Simulation summary

Task: estimate the vdW-DF2 result for MnCuCo4Sn2 (P4/mmm, no. 123) (superlattice, 2/2 stacking).
Answer: formation energy 0.20 eV per atom

Task: estimate the MS-B86bl result for HfVRuNi (P4mm, no. 99) (remark: doubtful: it includes the strain energy of another functional's geometry).
Answer: formation energy -0.35 eV per atom

Task: estimate the PET-OMat-S+D3(BJ) (machine-learned potential) result for LiTlCl4 (C2/m).
Answer: formation energy -1.34 eV per atom

Q: What does DFT (PBEsol) give for Yb2Eu2Bi2O (I4/mmm, no. 139) (superlattice, 1/1 stacking)?
A: The formation energy is -1.71 eV per atom.

Q: What does HSE06 hybrid DFT give for nickel digermanide (NiGe2) (Pnnm, no. 58)?
A: The formation energy is -0.13 eV per atom.

Q: What does r2SCAN meta-GGA give for ordered Co3Al0.5Ga0.5 (P4/mmm, no. 123) (superlattice, 1/1 stacking) (remark: doubtful)?
A: The formation energy is -0.14 eV per atom.

Q: What does HSE06 hybrid DFT give for MgHfZr (P21/m, no. 11) (superlattice, 2/2 stacking) (remark: doubtful: it includes the strain energy of another functional's geometry)?
A: The formation energy is 0.02 eV per atom.

Task: estimate the PET-OMAD-S (machine-learned potential) result for Pt2Cu3Au3 (P2/c) (2 + 2 superlattice).
Answer: formation energy -0.05 eV per atom

Q: What does r2SCAN meta-GGA give for Na2SrCaSb2 (P-4m2) (4 + 4 superlattice)?
A: The formation energy is -0.96 eV per atom.

Task: estimate the DFT (PBEsol) result for W2CoNi (I4/mmm, no. 139).
Answer: formation energy 0.04 eV per atom

Q: What does DFT (PBEsol) give for BaSr3In4As2P2 (I4mm, no. 107) (superlattice, 1/1 stacking)?
A: The formation energy is -0.70 eV per atom.

Task: estimate the r2SCAN meta-GGA result for Mn2CoRhZn4 (P4/mmm, no. 123) (superlattice, 1/1 stacking).
Answer: formation energy -0.23 eV per atom

Q: What does r2SCAN meta-GGA give for WBC (P2/c, no. 13) (superlattice, 2/2 stacking)?
A: The formation energy is 0.19 eV per atom.

Q: What does DFT (PBEsol) give for Ni2B (P63/mmc)?
A: The formation energy is -0.14 eV per atom.
Experimentally, Ni2B (tetragonal, I4/mcm) has a formation enthalpy of -63.8 kJ/mol (298 K).

Q: What does DFT (PBEsol) give for Li4Ag (I4/m, no. 87)?
A: The formation energy is -0.11 eV per atom.

Q: What does DFT (PBEsol) give for MnFe6Pt (Pmm2)?
A: The formation energy is 0.03 eV per atom.

Q: What does PET-OMat-S (machine-learned potential) give for Rh2PtTi2Al2 (P21/m, no. 11) (superlattice, 2/2 stacking)?
A: The formation energy is -0.80 eV per atom.

Task: estimate the SevenNet-l3i5 (machine-learned potential) result for Mg4Y6AlZn (P2/m, no. 10) (superlattice, 1/1 stacking).
Answer: formation energy -0.21 eV per atom

Q: What does RPA@r²SCAN give for inverse perovskite Ti3InN?
A: The formation energy is -0.88 eV per atom.

Q: What does r2SCAN meta-GGA give for Hf4Au2AlIn (P4/mmm, no. 123) (superlattice, 1/1 stacking)?
A: The formation energy is -0.39 eV per atom.

Task: estimate the DFT (PBEsol) result for V4MoWMnFe (Pm, no. 6) (superlattice, 2/2 stacking).
Answer: formation energy -0.15 eV per atom

Task: estimate the r2SCAN meta-GGA result for PdAu4 (Immm, no. 71).
Answer: formation energy -0.07 eV per atom

Task: estimate the DFT-LDA result for TaAs (I41md) (remark: doubtful: it includes the strain energy of another functional's geometry).
Answer: formation energy -0.55 eV per atom

Q: What does r2SCAN meta-GGA give for Cr4AsP (P4/mmm) (1 + 1 superlattice) (remark: not the ground state; doubtful)?
A: The formation energy is -0.02 eV per atom.